First-principles data

HSE06 hybrid DFT gives neutral antisite Re on the S sublattice (site 4 of 4) in ReVW₂S₈ in Imm2, No. 44 (24 atoms/cell) (remark: doubtful) a calculated width of the largest electronic gap close to E$_F$ of 0.891 eV, a calculated HOMO-LUMO energy gap ΔE$_{HL}$ of 0.891 eV, a net spin magnetic moment per cell of 3 μ_B and a maximum site-projected spin moment of 3.248 μ_B. B3LYP gives S substituting for O (next to 1 Te) in Bi6TeO12 in R-3 (1 in 24) a calculated width of the largest electronic gap close to E$_F$ of 3.669 eV and a calculated HOMO-LUMO energy gap ΔE$_{HL}$ of 3.669 eV. HSEsol gives the $\mathrm{N_{O}}$ defect (site 3 of 3) in HfLa$_2$MgO$_6$ in P2$_1$/c (4.17% N) a calculated width of the largest electronic gap close to E$_F$ of 3.068 eV, a calculated HOMO-LUMO energy gap ΔE$_{HL}$ of 2.191 eV, a net spin magnetic moment per cell of 1 μ_B and a maximum site-projected spin moment of 0.536 μ_B. HSE06 hybrid DFT predicts that GaAl4As2Sb3 in Cm has a calculated width of the largest electronic gap close to E$_F$ of 1.437 eV and a calculated HOMO-LUMO energy gap ΔE$_{HL}$ of 1.437 eV. r2SCAN+rVV10 predicts that Cd$_3$MgS$_3$Se in P1 has a calculated width of the largest electronic gap close to E$_F$ of 1.708 eV and a calculated HOMO-LUMO energy gap ΔE$_{HL}$ of 1.708 eV. AM05 gives S substituting for Se (site 3 of 4) in MgPb2Se3 in P-3m1 (1 in 18) a calculated width of the largest electronic gap close to E$_F$ of 0.242 eV and a calculated HOMO-LUMO energy gap ΔE$_{HL}$ of 0.242 eV. HSE06 hybrid DFT predicts that the $\mathrm{Fe_{Ag}}$ defect (6-fold site) in Ag$_4$TeO$_4$S in P2$_1$3 (1 in 16) (remark: doubtful) has a calculated width of the largest electronic gap close to E$_F$ of 0.771 eV. HSE06+SOC gives GaP (gallium monophosphide) a calculated width of the largest electronic gap close to E$_F$ of 2.350 eV and a calculated HOMO-LUMO energy gap ΔE$_{HL}$ of 2.350 eV. Experimentally, it has a band gap of 2.25 eV (zincblende, indirect). DFT (PBEsol) gives the $\mathrm{Ce_{Ba}}$ defect in perovskite barium metastannate (1 in 8) a calculated width of the largest electronic gap close to E$_F$ of 0.889 eV and a calculated HOMO-LUMO energy gap ΔE$_{HL}$ of 0.000 eV. Experimentally, undoped BaSnO3 (perovskite, Pm-3m) has a band gap of 3.1 eV. LAK predicts that the $\mathrm{Pt_{Cr}}$ defect in KCrO$_2$ (potassium chromite) in C2/m (1 in 8) has a calculated width of the largest electronic gap close to E$_F$ of 1.631 eV and a calculated HOMO-LUMO energy gap ΔE$_{HL}$ of 1.631 eV. MS0 gives the $\mathrm{Mg_{Bi}}$ defect in BiYNa$_2$Te$_4$ in P2/m (1 in 4) a calculated width of the largest electronic gap close to E$_F$ of 1.802 eV and a calculated HOMO-LUMO energy gap ΔE$_{HL}$ of 0.000 eV. HSE06 hybrid DFT predicts that Lu substituting for La in LaY3O6 in R3 (1 in 4) has a calculated width of the largest electronic gap close to E$_F$ of 5.731 eV and a calculated HOMO-LUMO energy gap ΔE$_{HL}$ of 5.731 eV. HISS gives the $\mathrm{F_{O}}$ defect (site 2 of 2) in CoCa$_5$O$_6$ in C2/m (1 in 18) (remark: doubtful) a calculated width of the largest electronic gap close to E$_F$ of 2.078 eV. N12-SX gives HgZnSeTe in R3m a calculated width of the largest electronic gap close to E$_F$ of 0.548 eV and a calculated HOMO-LUMO energy gap ΔE$_{HL}$ of 0.548 eV. HSE06 hybrid DFT gives the $\mathrm{v_{Te}}^{×}$ defect (site 2 of 2) in Sn$_5$BaTe$_6$ in C2/m (36-atom cell) a calculated width of the largest electronic gap close to E$_F$ of 0.856 eV and a calculated HOMO-LUMO energy gap ΔE$_{HL}$ of 0.856 eV. r2SCAN+D4 predicts that the $\mathrm{S_{N}}$ defect (next to 1 Al and 3 Ga) in Al$_2$Ga$_5$InN$_8$ in P$\bar{4}$m2 (1 in 16) has a calculated width of the largest electronic gap close to E$_F$ of 2.035 eV and a calculated HOMO-LUMO energy gap ΔE$_{HL}$ of 0.000 eV.